First-principles data

[hybrid DFT (HSE06)] ordered Cd₀.₅Zn₀.₅O (space group No. 156), ε_biax = -2.25% in the (0001) plane: calculated smallest direct gap = 1.407 eV